Computed values

r²SCAN+rVV10 predicts that CsBr4Cl (Cmcm) has a heat of formation of -0.8 eV/atom.

r²SCAN+rVV10, from the Fermi surface gives Ru2Sc (P6_3/mmc) a direction-averaged plasma frequency of 4.04 eV.

r²SCAN+rVV10 predicts that MgBiCsSe3 (Cmcm) has a lowest Γ-point optical vibrational wavenumber of 23 cm⁻¹ and a max. Gamma-point phonon frequency (incl. LO/TO splitting) of 327 cm⁻¹.

r²SCANh gives K2Cd(TeO3)2 (R-3m) a theoretical lowest direct bandgap of 4.77 eV, a bandgap calculated with spin–orbit coupling (SOC) of 4.76 eV and a crystal density of 4.60 g/cm3.